{"formula": "GaTiTaO6", "sg": "P42nm", "case": "(110) surface", "xc": "DFT-r2SCAN", "surface energy per unit area [J m⁻²]": 0.83}
{"formula": "LiBC", "sg": "P63/mmc", "case": "(0001) surface", "xc": "DFT-r2SCAN", "remark": "may be polar", "surface energy per unit area [J m⁻²]": 2.09}
{"formula": "ScIr3B", "sg": "Pm-3m", "case": "(210) surface", "xc": "DFT-r2SCAN", "surface energy per unit area [J m⁻²]": 2.38}
{"formula": "(101̄7) Hg₃K₂Sn₂ surface", "sg": "R3̄m, #166", "xc": "r2SCAN+rVV10", "surface energy per unit area [J m⁻²]": 0.29}
{"formula": "MnFe₂O₄ (Mn ferrite)", "sg": "Imma, #74", "case": "(100) surface", "xc": "r2SCAN+U", "surface energy per unit area [J m⁻²]": 1.18}
{"formula": "(221) BiIn₂Sb surface", "sg": "Cmmm, #65", "xc": "r2SCAN+rVV10", "remark": "perhaps lowered by a distortion", "surface energy per unit area [J m⁻²]": 0.40}
{"formula": "Mg4Si2O7(OH)2·H2O", "sg": "Cm", "case": "(010) surface", "xc": "r2SCAN+rVV10", "surface energy per unit area [J m⁻²]": 1.20}
{"formula": "MnFeCo2", "sg": "Pmm2", "case": "(101) surface", "xc": "DFT-r2SCAN", "surface energy per unit area [J m⁻²]": 2.45}